DFT-LDA gives Ca$_{2}$LaBiO$_{6}$ [R$\bar{3}$] (remark: doubtful: it includes the strain energy of another functional's geometry) a ΔE$_{f}$ of -2.7 eV per atom. HSE06 hybrid DFT gives CrPdNi4 [F-43m] (remark: not the ground state) a calculated band gap of 0.0 eV.